Formula  Case  Functional  Remark  Enthalpy of mixing from the two-dimensional end members BiSbSeTe2 and ScSbSeTe2 of the same structure type [meV atom⁻¹]
ScBiSb2Se2Te4  sheet  DFT-PBE  -  12.01
ScBi3Sb4Se4Te8  free-standing 2D crystal  DFT-HSE06  doubtful: it includes the strain energy of another functional's geometry  -11.04